DFT results

Compound & Case & Theory & Remark & r$_{max}$(O–C), adsorbate-internal bonds [Å] & Length of the longest C-C bond within the adsorbed species [Å] & r$_{max}$(C–F), adsorbate-internal bonds [Å] \\
\hline
Cu(hfac)2 adsorbed on Al-terminated θ-CuAl2(001) precovered with 3.8 C2H5 per nm² & 1.83 nm² cell, hfac: hexafluoroacetylacetonate & rev-vdW-DF2 & the surface itself rearranges & 1.49 & 1.52 & 1.42 \\
BHOC(CF3)(CHC(CF3)(O)) adsorbed on Ru(0001) & - & rev-vdW-DF2 & some starts fell apart, so it may be short-lived & 1.43 & 1.53 & 1.37 \\